First-principles data

We ran HSE03 on InAl3N4 in P3m1, no. 156 and found that its theoretical band-gap energy is 2.37 eV.

We ran r2SCAN on a (110) slab of Si2N2O (slab thickness of about 14 Å) and found that its ionisation energy is 6.94 eV.